Computed values

We ran DFT (r2SCAN) on Al (space group P6/mmm) and found that its softest optical mode frequency at q = 0 (negative if unstable) is -90.07 cm-1.

When ZnPbP2 (space group I-42d, tetragonal) ((001) plane strained biaxially by +3%, remaining dimensions unchanged) is calculated with DFT (r2SCAN), the softest optical mode frequency at q = 0 (negative if unstable) is 65.78 cm-1.

We ran DFT (PBEsol) on Sr2Cu2HfSe5 (space group C2/m, monoclinic) and found that its softest optical mode frequency at q = 0 (negative if unstable) is 44.66 cm-1.

When SrPdSb (space group P-6m2, hexagonal) (uniaxial strain ∥ [1-100]: +3%, transverse dimensions constant) is calculated with hybrid DFT (HSE06), the softest optical mode frequency at q = 0 (negative if unstable) is 83.46 cm-1.

When 1T-ZrTe2 (space group P-3m1) (+3% uniaxial strain along [1-100]) is calculated with r2SCAN+D3(BJ), the softest optical mode frequency at q = 0 (negative if unstable) is 103.9 cm-1.

When Nb10MnRe (space group I4/mmm) is calculated with hybrid DFT (HSE06), the softest optical mode frequency at q = 0 (negative if unstable) is 78.16 cm-1.

When NbMoSi2C4 (space group P3m1, trigonal) (external pressure of 4 GPa) is calculated with PET-OMAD-S (machine-learned potential), the softest optical mode frequency at q = 0 (negative if unstable) is 71.59 cm-1.

When Ti2N2O (space group I4/mmm, tetragonal) (at the lattice parameters of Zr2N2O) is calculated with hybrid DFT (HSE06), the softest optical mode frequency at q = 0 (negative if unstable) is -197.6 cm-1.

We ran DFT (PBEsol) on InAlSe2 (space group C2/m, monoclinic) and found that its softest optical mode frequency at q = 0 (negative if unstable) is 25.57 cm-1.

We ran DFT (r2SCAN) on Ga5N2As2Sb (space group R3m, rhombohedral) ((0001) plane strained biaxially by +2%, remaining dimensions unchanged) and found that its softest optical mode frequency at q = 0 (negative if unstable) is 40.89 cm-1.

We ran GFN1-xTB (tight binding) on hcp iridium (space group P6_3/mmc, hexagonal) (under biaxial strain of +1.2% in the (11-20) plane) and found that its softest optical mode frequency at q = 0 (negative if unstable) is 47.81 cm-1.

When In2AlPSb2 (space group Cm, monoclinic) is calculated with DFT (r2SCAN), the softest optical mode frequency at q = 0 (negative if unstable) is 51.64 cm-1.